| Crystal | Symmetry | System | Functional | Volume change [%] |
|---|---|---|---|---|
| tungstenite (tungsten disulfide) | #194 | 3 GPa | r²SCAN+D3(BJ) | -4.852 |